Simulation summary

Calculations on Hg3ZnSe2Te2 in R3m, no. 160 with GGA-PBEsol yield a lowest optical-branch frequency at the BZ center (negative for an imaginary mode) of 16.95 cm^-1. With GGA-PBEsol, we obtain for CsPbCl2Br in P4/mbm, no. 127 a lowest optical-branch frequency at the BZ center (negative for an imaginary mode) of 17.90 cm^-1. With GGA-PBEsol, we obtain for MgScPt in Pnma, no. 62 a lowest optical-branch frequency at the BZ center (negative for an imaginary mode) of 48.84 cm^-1. With PET-OMat-S (machine-learned potential), we obtain for Ti2Se3 in P2_1/m, no. 11 a lowest optical-branch frequency at the BZ center (negative for an imaginary mode) of 93.02 cm^-1.